When rhombohedral Mg2RuIn3 (space group R-3m) is calculated with SevenNet-0 (machine-learned potential) (remark: doubtful: it relaxed to a cell whose proportions differ from the given one's by over 8%), the heat of formation is -0.07 eV atom⁻¹.
When cubic TaPdCu4 (space group F-43m) is calculated with TM, the heat of formation is -0.11 eV atom⁻¹.
When rhombohedral HfInS2 (space group R-3m) is calculated with r2SCAN+SOC (remark: doubtful: it includes the strain energy of another functional's geometry), the heat of formation is -1.32 eV atom⁻¹.
We ran mBEEF on tetragonal Y3PdCd2 (space group P4/mmm) and found that its heat of formation is -0.64 eV atom⁻¹.